Simulation summary

Q: What does DFT-r2SCAN give for NbNiSi (I4/mmm, #139)?
A: The ρ_0λ along c is 10.41 10⁻¹⁶ Ω m².

Q: What does WC give for GaAl₂P₃ (P3m1, #156)?
A: The V/N is 21 Å³ per atom.

Q: What does HSEsol give for ZrRhAuZn (I-4m2)?
A: The calculated E_g is 0.0 eV.

Task: estimate the DFT-PBEsol result for AgCdGaSe₃ (Cm, #8) (on the lattice of AgCdInSe3) (remark: without LO-TO splitting).
Answer: highest optical phonon frequency at Γ 236 cm-1

Task: estimate the sX-LDA result for Pd₃In (Pm3̄m, #221).
Answer: calculated E_g 0.0 eV

Q: What does EAM (force field) give for Ti2Co2Al (Immm) (remark: doubtful: it relaxed to a cell whose proportions differ from the given one's by over 8%; without LO-TO splitting)?
A: The highest optical phonon frequency at Γ is 333 cm-1.

Q: What does GFN1-xTB (tight binding) give for SnPb₃Se₃Te (R3m, #160)?
A: The lowest Γ-point phonon frequency excluding acoustic modes (imaginary reported as negative) is 39.21 cm-1.

Task: estimate the rVV10 result for 3R-NbS₂.
Answer: V/N 20 Å³ per atom

Task: estimate the rev-vdW-DF2 result for PtTeI₂ (P2₁/m, #11).
Answer: hole eff. mass (directional harmonic avg.) 0.499 m_e

Q: What does DFT-PBEsol give for Ti₂Pt₂GePb (R3m, #160) (remark: doubtful)?
A: The average electronic part of the relative permittivity is 21.81 and the orientationally averaged refractive index in the long-wavelength limit is 4.670.

Q: What does DFT-r2SCAN give for SrBaNBr (R-3m)?
A: The V/N is 27 Å³ per atom.

Task: estimate the DFT-PBEsol result for CuGaSi₂O₆ (R32, #155).
Answer: V/N 8 Å³ per atom

Task: estimate the DFT-r2SCAN result for Cs2Li4Br5Cl (I-42m) (at 0.5 GPa) (remark: without LO-TO splitting).
Answer: highest optical phonon frequency at Γ 387 cm-1

Q: What does DFT-r2SCAN give for HfNiP (P-6m2)?
A: The lowest Γ-point phonon frequency excluding acoustic modes (imaginary reported as negative) is 131.4 cm-1.

Task: estimate the DFT-PBEsol result for NiSbO₂ (C222₁, #20) (+3% uniaxial strain along [100]).
Answer: lowest Γ-point phonon frequency excluding acoustic modes (imaginary reported as negative) 66.27 cm-1

Task: estimate the DFT-HSE06 result for ScGe₂SbSe₂S₃ (Cm, #8).
Answer: largest normal-mode wavenumber at the simulation cell's Brillouin-zone center 318.9 cm-1